With DD-PBE0, we obtain for a substitutional rhenium impurity at the cadmium site in chalcopyrite CdSnP2 (sublattice concentration 1/10) (remark: doubtful) a net spin magnetisation per cell of 0.999 Bohr magnetons.
Calculations on As substituting for S in alpha-YSF in P4/nmm (1 in 8) with GGA-PBEsol (remark: doubtful: the moment doesn't fit the electron count, so bands are partly filled on this k-mesh) yield a net spin magnetisation per cell of 0.556 Bohr magnetons and a largest single-site spin moment (m_max) of 0.234 Bohr magnetons.
With r²SCAN, we obtain for a substitutional tin impurity at the niobium site (site 1 of 2) in Ta3Nb2V2N7 in P3m1 (dopant: Sn, 12.5%) (remark: doubtful) a net spin magnetisation per cell of 0.250 Bohr magnetons and a largest single-site spin moment (m_max) of 0.038 Bohr magnetons.
Calculations on a substitutional tin impurity at the vanadium site in Ca3VN3 in Cmcm (sublattice concentration 1/4) with GGA-PBEsol yield a net spin magnetisation per cell of 0.928 Bohr magnetons and a largest single-site spin moment (m_max) of 0.126 Bohr magnetons.
Calculations on a neutral oxygen vacancy defect (6-fold site) in Ba2LaNbO6 in I4/m (calculated in a cell of 40 atoms) with r²SCAN (remark: doubtful: the moment doesn't fit the electron count, so bands are partly filled on this k-mesh) yield a net spin magnetisation per cell of 1.333 Bohr magnetons and a largest single-site spin moment (m_max) of 0.099 Bohr magnetons.
Calculations on Cl substituting for S in Na3VO3S in R3c (1 in 4) with AM05 yield a net spin magnetisation per cell of 1 Bohr magnetons and a largest single-site spin moment (m_max) of 0.499 Bohr magnetons.
Calculations on a substitutional tantalum impurity at the zinc site in wurtzite ZnS in P6_3mc (sublattice concentration 1/18) with PBEsol+SOC (remark: doubtful: the moment doesn't fit the electron count, so bands are partly filled on this k-mesh) yield a net spin magnetisation per cell of 2.676 Bohr magnetons, a largest single-site spin moment (m_max) of 1.382 Bohr magnetons and a largest absolute orbital contribution to an atom's magnetic moment of 0.271 Bohr magnetons.
With r²SCAN, we obtain for a neutral Mo vacancy in La2MoO6 in P21/c (36-atom cell) a net spin magnetisation per cell of 6 Bohr magnetons and a largest single-site spin moment (m_max) of 1.000 Bohr magnetons.
With LDA, we obtain for a substitutional phosphorus impurity at the oxygen site (4-fold site) in YAP (YAlO3) (dopant: P, 4.17%) a net spin magnetisation per cell of 1.002 Bohr magnetons and a largest single-site spin moment (m_max) of 0.291 Bohr magnetons.
With GGA-PBEsol, we obtain for a neutral aluminum vacancy defect in AlTiTaO6 in P4_2nm (calculated in a cell of 36 atoms) a net spin magnetisation per cell of 1.029 Bohr magnetons and a largest single-site spin moment (m_max) of 0.091 Bohr magnetons.
With EV93, we obtain for Ti substituting for Lu in Lu3Al5O12 in Ia-3d (1 in 12) a net spin magnetisation per cell of 0.994 Bohr magnetons and a largest single-site spin moment (m_max) of 0.903 Bohr magnetons.
With MS0, we obtain for a substitutional strontium impurity at the tantalum site (site 1 of 2) in triclinic BiTaO4 (sublattice concentration 1/4) a net spin magnetisation per cell of 0.999 Bohr magnetons and a largest single-site spin moment (m_max) of 0.206 Bohr magnetons.